crystal	space group	system	functional	remark	result
transition state of the gas-phase abstraction MoO2(acac)2 + CH3 → MoO2(CH3C(O)CHC(CH2)O)(acac) + CH4	-	doublet path; acac: acetylacetonate	ωB97X-D3(BJ)	-	imaginary-mode wavenumber (magnitude) 1655 cm-1; Hirshfeld charge of the first reactant fragment -0.03 e; α minus β electron population on the first reactant's atoms 0.45
luzonite Ga3AlAs4	P-43m	Rh on Ga's site, an ordered alloy, in the growth that favours it most, with chemical potentials relative to the elements of -1.3 eV for Rh and -0.68 eV for Ga	r2SCAN with HSE06 band edges	not checked against measurements	formation energy at the VBM for charge state +2 1.99 eV; formation energy at the VBM for charge state +1 2.12 eV; formation energy at the VBM for charge state 0 2.60 eV; formation energy at the VBM for charge state -1 3.46 eV; formation energy at the VBM for charge state -2 5.11 eV; formation energy (E$_F$ = E$_g$/2) 2.60 eV
elementary step ZrCl$_4$* → ZrCl$_3$* + Cl* on D0₂₃-type ZrAl$_3$(110) with Al termination	-	-	rev-vdW-DF2	this method puts whole depositions too far uphill	reaction energy with each species adsorbed separately 0.47 eV
diamond cubic Si	-	($\mathrm{S_{Si}}$ + $\mathrm{S_{Si}}$) complex, charge +1, spin 1/2, about D3d symmetry, nucleus: S with 3 Si at 2.29 to 2.30 Å, part of the defect, 2.29 Å from the atom with the most spin, mean of 2 alike	HSE06	probably depends on the cell's size; sensitive to the k-mesh; the isotropic part lacks core polarization	sulfur-33 hyperfine interaction principal value closest to zero 104 MHz; intermediate-magnitude principal value of the ³³S hyperfine tensor 104 MHz; ³³S principal hyperfine coupling constant of largest magnitude 107 MHz
zinc-blende GaP	F-43m	Nb on Ga's site, in its lowest form at each charge	HSE06	not checked against measurements	P$_{min}$ (q = +1, E$_F$ at VBM), lowest principal value of the elastic dipole tensor P$_{ij}$ (P > 0 for expansion) 4.0 eV; intermediate principal value of the force dipole tensor (elastic dipole, positive for dilation of the crystal) in the +1 charge state, E$_F$ at the valence band top 4.0 eV; most positive principal value of the elastic dipole tensor for charge state +1, Fermi level pinned at the VBM (positive for an expansive defect) 5.9 eV
β-Ga$_2$O$_3$	#12	($\mathrm{Al_{Ga}}$ + $\mathrm{Hf_{Ga}}$) complex, net charge +1, at the Ga lattice position having 6 O atoms 1.94 to 2.07 Å away	r2SCAN	such values missed their lab check	defect-induced change in the 1s binding energy of one oxygen atom 3.3 Å from the center of the defect (initial-state model, relative to the perfect crystal) 0.22 eV; initial-state O 1s BE shift vs. pristine bulk (one atom at 3.4 Å from the defect center, lower-valued of 2 distinct environments there) 0.43 eV; initial-state chemical shift of the oxygen 1s binding energy, referenced to the perfect lattice, for the atom with the higher value of 2 distinct kinds lying 3.4 Å from the centre of the defect 0.65 eV; defect-induced change in the 1s binding energy of one oxygen atom 3.7 Å from the center of the defect (initial-state model, relative to the perfect crystal) 0.50 eV
Ru(0001), with a quarter layer of O in hcp hollows (2×2)	-	band of the Ru-O stretch of O bonded to Ru and W (one mode per cell) at the reacting site after the step WF6 → WF5* + F*, 1.0 nm² cell	rev-vdW-DF2	not checked against measurements; the product may have lower forms	infrared intensity per cell for polarization perpendicular to the surface 3.0 km/mol
α-Al2O3	R-3c	C on Al's site next to La on Al's site, charge +1, C1 symmetry, local vibrational mode: the 2nd highest of 3	r2SCAN	its lab check passed, but had no case like this	harmonic frequency 1400 cm-1; harmonic vibrational wavenumber after ¹²C → ¹³C isotopic substitution of the defect's C 1359 cm-1
a regular Si-Si bond with added F near the interface of SiO2 on relaxed Si0.5Ge0.5(001)	-	0.7 Å into the Si0.5Ge0.5 from interface 2	r2SCAN	one site in one model; the passivant doesn't stay bonded at the defect; not checked against measurements	binding energy (positive if bound) relative to interstitial F 8.8 Å into the Si$_{0.5}$Ge$_{0.5}$, Fermi level at mid-gap of Si$_{0.5}$Ge$_{0.5}$ 1.08 eV; E$_b$ (positive = bound) vs. F_i at 8.8 Å depth in Si$_{0.5}$Ge$_{0.5}$, E$_F$ = E$_{CBM}$ of Si$_{0.5}$Ge$_{0.5}$ 1.08 eV
Mg3CdTe4	P-43m	K on Cd's site, an ordered alloy	r2SCAN+rVV10	-	no. of unpaired e⁻ (charge 0) 1; no. of unpaired e⁻ (charge -1) 0.0
Ge4SeS3	P-1	Pt on Ge's site, an ordered alloy, on the 2i site with 2 S + 1 Se neighbours at a mean 2.48 Å	DD-RSH-CAM	-	d$_{NN}$(Pt–S) at q = +1 2.37 Å; magnitude of the Pt displacement from its lattice site for defect charge +1 0.84 Å; d$_{NN}$(Pt–S) at q = 0 2.32 Å; magnitude of the Pt displacement from its lattice site for defect charge 0 1.49 Å; d$_{NN}$(Pt–S) at q = -2 2.33 Å; magnitude of the Pt displacement from its lattice site for defect charge -2 1.00 Å
ordered Hf$_{0.5}$Zr$_{0.5}$O$_2$	#7	($\mathrm{Sr_{Hf}}$ + $\mathrm{Ti_{Hf}}$) complex, atomically ordered alloy, global-minimum geometry for each charge state q	r2SCAN	the pair may not be bound; not checked against measurements	transition level ε(-2/-3) measured from the VBM 3.77 eV; linear pressure coefficient of ε(-2/-3) − E$_{VBM}$ 24 meV/GPa; shift per unit pressure of the (-2/-3) trap depth measured from the conduction band edge, E$_C$ − E$_T$ -11 meV/GPa
one H atom + pristine 1L-MoS$_2$ (1H phase, no substrate)	-	landing-site geometry	r2SCAN+rVV10	-	distance from the centre plane of the sheet 2.67 Å; Bader charge q on the H atom 0.00 e; H magnetic moment integrated in the PAW sphere 0.06 μ_B; shortest distance between the guest H and the S atoms of the sheet 1.39 Å; maximum displacement of the membrane atoms 0.21 Å; net spin magnetic moment μ$_s$ 1 μ_B
third transition state in the aqueous oxidation of the Si-Si bond of Si(OH)3-Si(SiH3)3 (a cluster model of silicon) by peracetic acid	-	3 further explicit waters, etchant at 1 mol/L, multistep oxidation; at this point: Si-O forms, Si-Si breaks, O-O breaks and H transfer	ωB97M-V/SMD//B3LYP-D4	-	Wiberg bond index of the Si–Si bond to the leaving group 0.67; partial charge on the central Si from IAO population analysis 1.61 e; q$_{IAO}$(leaving Si) -0.22 e
a single Co adatom on two layers of pseudomorphic W on Mo(110)	-	-	transition-state theory on r2SCAN+rVV10	not checked against measurements; functionals disagree on its spin; the added element's arrangement is assumed	per-path rate constant for hopping in the lowest-barrier direction at 25 °C 1200 s⁻¹; per-path rate constant for hopping in the lowest-barrier direction at 100 °C 90000 s⁻¹; per-path rate constant for hopping in the lowest-barrier direction at 250 °C 1.3e+07 s⁻¹; per-path rate constant for hopping in the lowest-barrier direction at 400 °C 1.9e+08 s⁻¹
gaseous CHFCl2	-	name: dichlorofluoromethane	binary-encounter-Bethe (BEB) theory on G0W0 levels//ωB97X-D3(BJ)	not checked against measurements	Maxwellian electron-impact ionization rate coefficient at T$_e$ = 2 eV 1.1e-16 m³/s; Maxwellian electron-impact ionization rate coefficient at T$_e$ = 3 eV 1.2e-15 m³/s; Maxwellian electron-impact ionization rate coefficient at T$_e$ = 5 eV 9.8e-15 m³/s; Maxwellian electron-impact ionization rate coefficient at T$_e$ = 10 eV 5.8e-14 m³/s